Formula, Space group, System, Theory, Remark, Result
monoclinic Ag2Zn3F8, C2/m, "O replacing F, Wyckoff position 4i (0.1, 0, 0.67), at the chemical potential limit that most favours the defect", r2SCAN with HSE06 band edges, further charges may be stable, "formation energy (charge 0, Fermi level at VBM) 1.35 eV; formation energy (charge -1, Fermi level at VBM) 3.38 eV"
monoclinic CoP2, P2_1/c, "Co monovacancy, optimal growth conditions for forming the defect", r2SCAN with HSE06 band edges, further charges may be stable, "formation energy (charge +3, Fermi level at VBM) 4.08 eV; formation energy (charge +1, Fermi level at VBM) 3.63 eV; formation energy (charge 0, Fermi level at VBM) 4.12 eV"
orthorhombic Ti3RhN, Cmcm, "neutral Ti monovacancy, 4c position, (x, y, z) = (0, 0.05, 0.25), titanium-rich environment", r²SCAN, -, ΔEf 3.73 eV
(100)-oriented tetragonal Fe8Pt surface, I4/mmm, terminated by 3 Fe over Fe2Pt, r²SCAN, -, displacement of surface iron atoms away from the middle of the slab -0.04 angstrom